Computed values

When Sc_Mg in rubidium sodium magnesium fluoride Rb2NaMgF6 (Fm-3m) (1 in 4) is calculated with GGA-PBEsol, the energy of substitution is -6.03 eV.
When Sr2Pb4I11Br (Pm) is calculated with rVV10, the heat of formation is -1.37 eV atom⁻¹.
When Y_Sr in Sr2CaPd4In3 intermetallic (C222) (1 in 6) is calculated with GGA-PBEsol, the electronic DOS in a window of about ±0.4 eV centered on the Fermi energy is 0.577 states/eV per atom.
We ran r²SCAN on neutral Zn_Cd (site 2 of 2) in magnesium cadmium zinc sulfide Mg2Cd2Zn3S7 (P1) (28-atom cell, from the pure elements) and found that its defect formation energy is -0.30 eV.
When the (0001) surface of Cr2Mn intermetallic (P-3m1) (12.2 Å film) is calculated with BLYP (remark: doubtful), the WF is 3.71 eV.
When La2Pt2SiGe3 (Amm2) is calculated with r²SCAN, the average nearest-neighbor distance around Si (CN = 3) is 2.463 angstrom.
We ran GGA-PBEsol on neutral V_Ni in Fe3PtNi4 intermetallic (Pmmm) (32-atom cell) and found that its electronic DOS in a window of about ±0.4 eV centered on the Fermi energy is 0.961 states/eV per atom, its electron spin polarization in an energy window around EF is -46.18 %, its cell spin magnetic moment is 43.77 μ_B and its largest local magnetic moment (spin contribution) is 2.928 μ_B.
When neutral V_Fr in francium gallium phosphide FrGaP (Immm) (30-atom cell) is calculated with GGA-PBEsol, the electronic DOS in a window of about ±0.4 eV centered on the Fermi energy is 0.230 states/eV per atom.
When neutral Se_Na in Na2BaSiSe4 (I-42m) (32-atom cell) is calculated with GGA-PBEsol, the cell spin magnetic moment is 1 μ_B and the largest local magnetic moment (spin contribution) is 0.424 μ_B.
We ran r²SCAN on neutral K_Na in potassium sodium magnesium phosphide KNaMg2P2 (P4mm) (24-atom cell) and found that its mean radial displacement of the defect's first coordination shell (positive outward) is 0.016 angstrom and its largest atomic shift in the host crystal is 0.052 angstrom.
When a neutral Y vacancy in Y3Pd2In3 (P31m) (24-atom cell) is calculated with HSEsol, the electronic DOS in a window of about ±0.4 eV centered on the Fermi energy is 0.500 states/eV per atom.
We ran r2SCAN+rVV10 on F_O (site 4 of 8) in HfTiGe2O8 (Cm) (1 in 24) and found that its cell spin magnetic moment is 1 μ_B and its largest local magnetic moment (spin contribution) is 0.545 μ_B.